ilmenite-type TlSbO3 [#148] / r2SCAN+rVV10 / convex hull distance ΔE_hull: 0.0 meV atom⁻¹ / cohesive energy of the solid: 4.17 eV per atom / calculated density: 7.21 g/cc / formation energy with SOC: -1.389 eV per atom
CaZnSi [#194], conduction-band electrons / r2SCAN+SOC (remark: The undoped crystal's own electrons and holes change the coefficient by 10 μV/K or more up to 10²¹ per cm³ at 300 K, up to 10²¹ at 600 K and up to 10²¹ at 900 K, and the second set's often at heavier doping and lower temperature too. Those values hang on the overlap, and on giving electrons and holes the same relaxation time. r2SCAN can close a real gap. HSE06 gives these bands no gap) / (PF/τ)_max (300 K): 11 ×10¹⁰ W/(m K² s) / (PF/τ)_max (600 K): 34 ×10¹⁰ W/(m K² s) / (PF/τ)_max (900 K): 46 ×10¹⁰ W/(m K² s)
LuBi2O4Br [#123] / DFT-r2SCAN / strongest IR peak position: 264 cm-1 / intensity of the strongest infrared line: 4231 km/mol / sum of IR intensities: 6789 km/mol / highest infrared-active longitudinal optical mode frequency: 548 cm-1
paramontroseite VO2, at 600 K / r2SCAN+U / median mean free path Λ of thermal energy carriers: 15 nm / median v_g of heat-carrying phonons: 3.6 km/s / median relaxation time τ of the heat carriers: 3.3 ps